We ran HSE06 on the tetragonal MgZr2Mo (110) surface in P4/mmm (4.8 Å film) and found that its computed band gap is 0.0 eV.
When the (010) surface of La2AlSi in Amm2 (9.0 Å film) is calculated with r2SCAN+SOC, the surface energy γ is 1.2 J m⁻².
We ran rVV10 on a neutral Ta-on-Mo antisite (site 2 of 2) in TaNbMo2S8 in Pmm2 (24-atom cell, from the pure elements) and found that its formation enthalpy is -0.7 eV.
We ran PBEsol on Ti6In2N in P-3m1 and found that its wavenumber of the lowest-lying optical phonon at the Brillouin zone centre (negative if imaginary) is 84.51 cm-1.
We ran r2SCAN+SOC on Si_As in tetragonal La4Ge2As in I-42d (1 in 4) (remark: doubtful: it includes the strain energy of another functional's geometry) and found that its energy of substitution is 1.8 eV.
We ran HSE06 on the trigonal CoNi3Cu2 (0001) surface in P-3m1 (18.2 Å film) and found that its magnetic moment is 0.7 Bohr magnetons per atom.
We ran r2SCAN on the (010) surface of Ca3In3Sn2 in Cmcm (11.6 Å film) and found that its surface energy γ is 0.5 J m⁻².
When Ta_Hf in tetragonal ordered Hf0.2Zr0.8Zn in P4/mmm (1 in 4) is calculated with r2SCAN, the energy of substitution is 0.9 eV.
We ran HSE06 on Bi_Sn in rhombohedral PbSnO3 in R-3 (1 in 8) (remark: doubtful: it includes the strain energy of another functional's geometry) and found that its energy of substitution is 3.4 eV.
We ran SevenNet-l3i5 (machine-learned potential) on orthorhombic Sn2Se3 in Pnma and found that its formation energy is -0.4 eV atom⁻¹.
We ran r2SCAN+rVV10 on Zr_V (site 1 of 2) in tetragonal V5MoSi2 in P-4m2 (1 in 20) and found that its energy of substitution is 1.5 eV.
When YGeS in I4/mmm is calculated with vdW-DF3-opt2 (remark: doubtful: it includes the strain energy of another functional's geometry), the formation energy is -1.5 eV atom⁻¹.